V_Si near the 4H-SiC/SiO2 interface, SiO2 on both polar faces (in 4H-SiC, 6.4 Å from C-face SiO2/4H-SiC(000-1) interface 2, site coordinated by 4 C) was studied in HSE06 hybrid DFT (remark: one site in one model; shallow levels aren't counted; the defect moves or rebonds away from this site), where its favored charge state with the Fermi energy at the 4H-SiC VBM equals 2 e and its equilibrium defect charge with EF aligned to the bottom of the conduction band of 4H-SiC equals -3 e.